Calculated properties

rev-vdW-DF2 predicts that the reaction AlH3(N(CH3)3)* → AlH2(N(CH3)3)* + H* on Ir(111) precovered with 1.9 hfac per nm² (1.61 nm² cell, hfac: hexafluoroacetylacetonate) (remark: this method missed its lab check on clean surfaces' barriers; it may split as it lands) has an activation energy from the adsorbed reactant of 0.15 eV.